DFT results

Crystal	System	Theory	Remark	Stable charge state at the a-InGaZnO4 VBM [e]	Equilibrium defect charge in the n-type limit, E_F = E_C of amorphous InGaZnO4 [e]
O vacancy in the vicinity of the a-InGaZnO4/a-SiO2 interface (model no. 2)	d = 1.7 Å from interface 1 into a-SiO2, local coordination 2 × Si	HSE06	one site in one model; shallow levels aren't counted; includes a wider rearrangement of the stack	2	0.00
defect complex V_O + 2 H near the heterointerface of an amorphous Al2O3 film on amorphous InGaZnO4	depth in a-Al2O3 = 1.4 Å, relative to interface 2	HISS	one site in one model; shallow levels aren't counted; the passivant doesn't stay bonded at the defect; includes a wider rearrangement of the stack	4	2